[r2SCAN+rVV10] ZrN(100) surface carrying 4.8 adsorbed sulfur atoms per nm², with no adsorbates beforehand, reaction S(g) → S(surface), 0.84 nm² slab cell (remark: not checked against measurements; a rebuilt layer, which a real surface needn't reach): mean energy of reaction for building up this coverage from zero = -4.91 eV
[r2SCAN+rVV10] otherwise clean Ge (001)-2×1 surface with −3.0% in-plane lattice strain, reaction GeH3* → GeH2* + H* (decomposition of an adsorbed fragment; the group's H moves to a surface Ge atom that is two bonds from its site, and its Ge atom bonds to a surface Ge atom that is two bonds from its site) at the two atoms of one dimer (Ge-GeH3 and Ge-H), in-plane supercell area 2.41 nm² (remark: a state with two lone dangling bonds may have a lower, spin-polarized form): change in zero-point energy on reaction = -0.01 eV
[PW6B95-D3(BJ)//ωB97X-D3(BJ)] ligand redistribution PtF6(g) + SiCl4(g) → PtClF5(g) + SiCl3F(g) (remark: not checked against measurements; strong spin-orbit coupling is left out): enthalpy of reaction at 298 K = -135.4 kJ/mol
[DFT (r2SCAN)] an extra B atom in amorphous Ti35Si22N43, mean over cells, without zero-point energy (remark: not checked against measurements; an unconverged hop may be higher; for H in metallic glasses such barriers are mostly above the measured ones; a learned potential made the glass): Ea,P per atom (α-rhombohedral B as reference) = 2.05 eV
[r2SCAN molecular dynamics] pristine Si0.5Ge0.5(100) in the p(2×2) asymmetric-dimer configuration, one impact of a neutral 50 eV Ar atom, incident at 55° from the normal, on a line that passes 0.66 Å from Si 3.0 Å below the top and 1.91 Å from Si 1.8 Å below the top, slab at 0 K, depths below the host's highest atom, negative above it (remark: one trajectory, not a mean): projectile depth d(t = 26.1 fs) = 0.07 Å, projectile depth d(t = 30.3 fs) = 0.41 Å, projectile depth d(t = 48.3 fs) = 1.65 Å, projectile depth d(t = 66.1 fs) = 1.82 Å, projectile depth d(t = 116.9 fs) = 0.78 Å, projectile depth d(t = 176.5 fs) = -1.61 Å
[r2SCAN with a full core hole] a-InGaZnO4 at a low density of 5.53 g/cm³, O atom (neighbours Zn at 1.98 Å (which has 5 O), Zn at 1.99 Å (4 O), Zn at 2.04 Å (4 O), In at 2.05 Å (5 O)), no defects, quench #8, broadening = 1 eV, energy calibrated to expt. ZnO peak (remark: such values missed their lab check; a learned potential made the glass): photon energy at which the O K-edge absorption cross section first reaches 0.25 Mb = 531.45 eV, center of mass of the O K-edge XAS spectrum between 528 and 548 eV = 538.53 eV, E_peak (O K-edge XAS, peak 1 of 4) = 535.0 eV, position of the 2nd of 4 oxygen K-edge absorption peaks = 536.7 eV, position of the 3rd of 4 oxygen K-edge X-ray absorption peaks = 538.5 eV, 4th peak energy in O K-XANES (of 4 peaks) = 544.5 eV
[HSE06-D3(BJ) on r2SCAN+rVV10 geometries] bilayer of WSiGeN4 (N-Si-N-W-N-Ge-N from the bottom) on MoSi2N4 in AbBcBbA AbBcBbA stacking, stacking listed bottom to top, anions in uppercase, layers strained to a common in-plane lattice constant (remark: not checked against measurements): Δφ (electrostatic potential in vacuum, above minus below) = -561.5 mV
[rev-vdW-DF2] H-saturated Si(100)-2×1 (two H per dimer, one on each Si), band of the bend of CH bonded to two C and Si (mixed with the C-C stretch of CH bonded to two C; the 2nd highest in wavenumber of 3 such; one mode per cell) at the reacting site after the step Si-H* + CoCp2 → Si-C5H5* + CoH(C5H5), 1.2 nm² per periodic cell (remark: not checked against measurements; the product may have lower forms): IR intensity per cell from the dynamic dipole normal to the surface = 0.8 km/mol
[ωB97M-V/SMD//B3LYP-D4] the aqueous oxidation of the Si-Si bond of Si(OH)3-Si(SiH3)(GeH3)2 (a cluster model of SiGe) by peracetic acid, 3 further explicit waters, etchant at 1 mol/L, multistep oxidation (remark: this method missed its lab check): ΔGRC relative to isolated reactants (T = 25 °C) = 12.8 kJ/mol, G(TS1) − G(separated reactants) for Si–O bond formation with H transfer at 25 °C = 70.6 kJ/mol, Gibbs free energy at 25 °C of adduct intermediate Int1 referenced to the infinitely separated reactants = 63.8 kJ/mol, G(INT2, adduct) − G(separated reactants) at 25 °C = 40.5 kJ/mol, third-transition-state Gibbs energy measured from the separated reactants, for formation of the Si-O bond, breaking of the Si-Si and O-O bonds and transfer of H, 25 °C = 67.8 kJ/mol, ΔG(separated reactants → product complex) at 25 °C = -510.6 kJ/mol
[r2SCAN on HSE06 geometries] monoclinic HfO2, magnesium incorporated on the hafnium sublattice neighboring sulfur incorporated on the oxygen sublattice (Mg_{Hf}–S_{O}), charge -1, spin 1/2, on the O site with 3 Hf at a mean 2.08 Å, about C1 symmetry, nucleus: Hf with 6 O at 2.09 to 2.22 Å and 1 S at 2.47 Å, 2.47 Å from the atom with the most spin (remark: this charge is never the stable one; the isotropic part lacks core polarization): ¹⁷⁷Hf Fermi contact hyperfine interaction = -18.1 MHz, dipolar ¹⁷⁷Hf hyperfine coupling constant T (A∥ = a_iso + 2T) = -0.75 MHz
[BEEF-vdW + harmonic transition-state theory on rescaled rev-vdW-DF2 geometries and vibrations] outward diffusion of N at the stepped Ir(211) surface, the most weakly bound atom of an adsorbed layer of 5.5 N atoms/nm² (4 per cell), with the others left on the surface, from its most stable site up to 2.15 Å deep to that on the surface (remark: not checked against measurements): lg(k/s⁻¹) at 200 °C = 9.5, lg(k/s⁻¹) at 300 °C = 10.1, lg(k/s⁻¹) at 400 °C = 10.6
[HSE06//r2SCAN+rVV10] initially clean m-WO3(001) with an adsorbed HF density of 2.8 × 10¹⁴ cm⁻², reaction HF(g) → HF(surface, split or whole), 1.08 nm² slab cell (remark: not checked against measurements): mean energy of reaction for building up this coverage from zero = -0.59 eV, coverage-averaged reaction energy, 1.8 nm⁻² → this coverage = -0.54 eV
[DD-PBE0 on HSE06 geometries] alpha-Al2O3, silver incorporated on the aluminum sublattice (Ag_{Al}), charge -1, spin 1/2, about C1 symmetry, nucleus: Al with 6 O at 1.82 to 2.01 Å, 2.83 Å from the atom with the most spin (remark: the isotropic part lacks core polarization): isotropic component of the aluminum-27 hyperfine interaction = -5.21 MHz, b(²⁷Al) = (A∥ − A_iso)/2 = 0.53 MHz
[DFT (r2SCAN)] O vacancy with added NH near the a-SiO2/a-InGaZnO4 interface, a-InGaZnO4 side of interface 2, d = 0.7 Å (remark: one site in one model; this method missed its lab check): N-H bond length, charge state +2 = 1.026 Å, harmonic N-H stretch frequency at charge +2 = 3327 cm-1, N-H stretching-mode wavenumber including anharmonicity, charge state +2 = 3154 cm-1, harmonic N–D stretching frequency, charge state +2 = 2431 cm-1, anharmonically corrected N-D stretch wavenumber for charge state +2 = 2339 cm-1
[DFT (r2SCAN)] amorphous InGaZnO_x (In/Ga/Zn molar ratio 1/2/1), Ga atom (bonded to 4 O; 3.49 Å from the defect) at an O vacancy holding two H (charge +2; as one H on metal and a hydroxyl; the missing O was bonded to 2 In, 1 Ga and 1 Zn; nearest metals Zn at 2.0 Å, In at 2.2 Å, In at 2.3 Å, Ga at 2.5 Å and In at 3.4 Å) (remark: not checked against measurements; a learned potential made the glass; without the cell's charged background, about 0.2 eV higher per unit of positive charge; with the core hole its sign may differ): Ga 1s binding energy shift in the initial-state approximation, relative to the Ga mean in the pristine film = -0.21 eV, defect-induced initial-state shift in the Ga 1s binding energy of the same atom = 0.19 eV
[DFT (r2SCAN)] Ni on the Ru site at the coincidence interface between RuAl(110) and Si-terminated 3C-SiC(111), substitutional at the Ru site under greatest compression, 1.64 nm² per solute, 13:20 supercell matching, rotation 16.1°, in-plane strain in SiC of 0.8% and -1.3% (remark: not checked against measurements; an idealized interface, with no sites tried inside the SiC): segregation energy relative to a substitutional site in bulk RuAl (negative = favorable segregation) = 0.00 eV
[DD-r2SCAN] quartz (SiO2) (space group P3221), silver incorporated on the silicon sublattice (Ag_{Si}), total spin moment of 1 μB in the -2 charge state and 0 μB in the -3 charge state, with a metastable structure in the -3 charge state (remark: an unsure charge correction): configuration-coordinate difference ΔQ between the q = -2 and q = -3 equilibrium geometries = 7.90 amu^½ Å, maximum displacement of any atom between the q = -2 and q = -3 geometries = 0.78 Å
[DFT (r2SCAN)] amorphous gallium-zinc oxide (1:1 Ga:Zn), Zn atom (bonded to 4 O; 3.40 Å from the defect) at an O vacancy holding one H (charge -1; as H on metal; the missing O was bonded to 2 Ga and 1 Zn; nearest metals Ga at 1.2 Å, Ga at 1.7 Å, Zn at 2.7 Å, Ga at 3.5 Å and Zn at 3.6 Å) (remark: such values missed their lab check; a learned potential made the glass; metals trap two of the electrons): ⁶⁷Zn NMR quadrupolar coupling parameter C_Q = 23.6 MHz, EFG tensor asymmetry = 0.50
[r2SCAN ΔSCF on r2SCAN+rVV10 geometries] bare β-Si3N4(10-10), surface N atom (bonded to 2 Si, and to Si of the adsorbate; level with the adsorbate-free surface's top heavy atom; one of 2 alike) beside reacted SiCl4 (split into Cl2Si (on N) and 2 × Cl (on Si)), coverage 0.76 per nm² (remark: its lab check passed, but had no case like this; other products may be lower): binding energy Eb of the nitrogen 1s level with respect to the vacuum level of the surface without adsorbates (calibrated to one measured line) = 403.45 eV, N 1s binding energy shift relative to the substrate peak = -0.07 eV, initial-state component of the N 1s binding energy shift with respect to the substrate line = -0.14 eV, final-state component of the N 1s CLS (referenced to the substrate line) = 0.07 eV
[r2SCAN+rVV10] Hf2Si2O5N2 in the amorphous state, one N2 molecule, at one cell's bottleneck, in a ring of 3 Hf, 1 Si, 3 N and 1 O atoms, centred 2.15 Å from the nearest atom of the undisturbed glass, closest contact N to N 2.34 Å, at the transition state (remark: a learned potential made the glass; for the intact gas, which may also react with the glass; the gas is partly an ion, which semilocal DFT favours): highest harmonic normal-mode frequency of the gas species with the glass network fixed = 2130 cm-1, 2nd highest harmonic eigenfrequency of the guest with the glass immobilised = 370 cm-1, 3rd highest harmonic frequency of the guest (host atoms fixed) = 350 cm-1, harmonic vibrational frequency of the guest's 4th highest mode with the glass atoms frozen = 300 cm-1, harmonic vibrational frequency of the guest's 5th highest mode with the glass atoms frozen = 240 cm-1
[hybrid DFT (HSE06)] interstitial H near the interface of nitrided SiO2 on Si(110), 9.4 Å into the Si from interface 1, bonded to 2 Si at charge +1, bonded to 1 Si at charge -1 (remark: one site in one model; shallow levels aren't counted; its depth differs with its charge): ground-state charge state in the p-type limit (EF at the Si VBM) = 1 e, charge state of lowest formation energy at the Si conduction band minimum = -1 e
[RPBE//rev-vdW-DF2] atomic H adsorbed on Rh(211) precovered with 1.7 (Cp) per nm², 1.78 nm² cell (remark: the same calculation in rev-vdW-DF2 missed its lab check on clean surfaces; the search may have missed a lower arrangement of the layer): formation energy with H2(g) as the reference state = -0.46 eV
[LC-ωPBE-D3(BJ)/SMD//B3LYP-D4] aqueous Si(OH)2F-CH2SiH3 + NH2O⁻ reaction (Si-C bond broken, SiC or SiCO cluster model), 3 additional explicit water molecules, 1 M etchant, associative pathway, not the lowest path found (remark: this method missed its lab check): Gibbs free energy barrier at 25 °C (largest rise from the reactants or any preceding minimum) = 155.7 kJ/mol
[DFT (r2SCAN)] amorphous In-Ga-Zn oxide (In:Ga:Zn = 1:4:1), Ga atom (bonded to 4 O; 3.53 Å from the defect) at an O vacancy (charge 0; the missing O was bonded to 2 Ga and 1 Zn; nearest metals Ga at 1.5 Å, Ga at 1.6 Å, Zn at 2.7 Å, Ga at 3.0 Å and Ga at 3.5 Å) (remark: such values missed their lab check; a learned potential made the glass): NQCC C_Q for Ga-71 = 17.5 MHz, EFG tensor asymmetry = 0.80